At the DFT (PBEsol) level, double perovskite Ba2MnWO6 (remark: not the ground state) shows a V/N of 13.5 Å³ per atom.
According to SCAN+rVV10, BaSiN<sub>2</sub> in I-42d, tetragonal has an enthalpy of formation of -1.37 eV per atom.
At the SCAN level, AlBN<sub>2</sub> in R3m, rhombohedral shows an electron effective mass of 0.42 m_0.
According to r2SCAN meta-GGA, indium titanium fluoride (In<sub>2</sub>TiF<sub>6</sub>) in P-3m1, trigonal ([1-100] axis strained uniaxially by +0.8%) has a theoretical minimum vertical band gap of 2.690 eV.